Crystal; Space group; Case; Method; Remark; Result
Cu4Pb3CaAs4F4; I4mm; -; LDA; -; density of states within about 0.4 eV of the Fermi energy 0.356 states/eV per atom
Au3TiMg2(101) surface; P4/mmm; 12.1 Å thick layer; HSE06; -; calculated Eg 0.00 eV
Ag3AuBa8; R-3m; neutral Ba monovacancy (V_{Ba}) (next to 3 Ag), relative to the pure elements, supercell of 24 atoms; mBEEF; doubtful: it includes the strain energy of another functional's geometry; formation enthalpy 1.25 eV
MnMg2I6; P-31m; -; r²SCAN+rVV10; -; "second-order elastic constant C44 5.77 GPa; max. atomic spin moment ms 4.631 μB; Poisson's ratio (Hill) 0.258"
thortveitite-type V2Zn2O7; -; -; r²SCAN; -; median of the optical transition energies 5.731 eV
RhBa4O6; I4/mmm; La atom occupying a Ba lattice site (La_{Ba}) (6-fold site), site fraction 1/12; PET-OMat-S (machine-learned potential); -; substitution energy E_sub -2.48 eV
Bi3Hf2Cu; P-4m2; neutral Hf self-interstitial (Hf_{i}), simulation box of 24 atoms; r²SCAN; -; density of states within about 0.4 eV of the Fermi energy 0.538 states/eV per atom
Au5Hf3(110) surface; P4/mmm; 12.4 Å thick layer; r²SCAN+rVV10; -; work function φ 4.56 eV